We ran r2SCAN+U on a (001)-oriented Cu2NiO3 surface (Pmmn) (Ni-terminated, with O and 2 Cu beneath) and found that its magnetic moment within the atomic spheres of the uppermost Ni atoms is 1.58 μB and its magnetic moment within the atomic spheres of the uppermost Cu atoms is 0.56 μB.